At the HSEsol level, a Cd atom occupying an Al lattice site (Cd_Al) (next to 1 Al and 4 Au) in Al6 Au2 Ba2 Si3 (space group I4mm) (on 1 of 12 sublattice sites) shows a D(E) averaged from about 0.4 eV below to about 0.4 eV above E_F of 0.274 states/eV per atom.